{"formula": "tetragonal ZnCdMg2O4", "sg": "No. 121", "case": "Li replacing Zn (Li_Zn)", "xc": "r²SCAN with HSE06 band edges", "remark": "further charges may be stable", "zero-phonon transition energy for electron capture by the q = 0 defect [eV]": 1.86, "E_rel (e⁻ capture at q = 0) [eV]": 0.86, "avg. phonon energy (e⁻ capture at q = 0) [meV]": 52, "lower-bound estimate of the Huang–Rhys parameter S for electron trapping in charge state 0": 16.5, "classical barrier for nonradiative electron capture in the 0 charge state [eV]": 0.30, "E_em (radiative e⁻ capture, initial charge 0) [eV]": 1.01}